DFT results

Compound	Space group	System	Theory	Remark	Result
CaH6Pt	R-3m, no. 166	-	r2SCAN	-	average H2 desorption energy for complete release 0.62 eV per molecule; theoretical weight loss on complete H2 release 2.51 %
LiBH4	Pnma	-	r2SCANh	-	average H2 desorption energy for complete release 0.91 eV per molecule; theoretical weight loss on complete H2 release 18.51 %
BBeH4	C2/m, no. 12	-	r2SCAN	the crystal is unstable	average H2 desorption energy for complete release 0.07 eV per molecule
LaMg2H7	P41212	-	r2SCAN	-	average H2 desorption energy for complete release 1.11 eV per molecule; theoretical weight loss on complete H2 release 3.63 %
body-centered orthorhombic BeH2	-	-	r2SCANh	-	average H2 desorption energy for complete release 0.29 eV per molecule; theoretical weight loss on complete H2 release 18.28 %
B3H12Y	Fm-3c, no. 226	-	r2SCANh	-	average H2 desorption energy for complete release 0.47 eV per molecule; theoretical weight loss on complete H2 release 9.07 %
AlH5Mg	P21/c, no. 14	-	r2SCANh	-	average H2 desorption energy for complete release 0.44 eV per molecule; theoretical weight loss on complete H2 release 8.95 %
H3MgNi2	Cmce, no. 64	species: H2, floor: H2 0.35	r2SCANh	-	average H2 desorption energy for complete release 0.57 eV per molecule; theoretical weight loss on complete H2 release 2.09 %
B7H26Li5	P21/c, no. 14	species: H2, start: crystal	r2SCAN	the crystal is unstable	average H2 desorption energy for complete release 0.61 eV per molecule
AlH4Li	Cmmm, no. 65	-	r2SCANh	-	average H2 desorption energy for complete release 0.50 eV per molecule; theoretical weight loss on complete H2 release 10.62 %
H6IrNaY	F-43m, no. 216	-	r2SCAN	-	average H2 desorption energy for complete release 1.13 eV per molecule; theoretical weight loss on complete H2 release 1.95 %
H3IrSc	P4/mbm, no. 127	-	r2SCAN	the crystal is unstable	average H2 desorption energy for complete release -0.08 eV per molecule